Calculated properties

[HSE06 ΔSCF on r2SCAN+rVV10 geometries] hydroxylated monoclinic HfO2(-111), with 2.3 terminal OH and 2.3 bridging OH per nm², C atom (bonded to 3 H and O; one of 3 alike) of intact adsorbed SiPh(OMe)3, coverage 0.76 per nm² (remark: not checked against measurements): core-level C 1s binding-energy shift (relative to C bonded to 3 H and O in gaseous SiPh(OMe)3) = -0.91 eV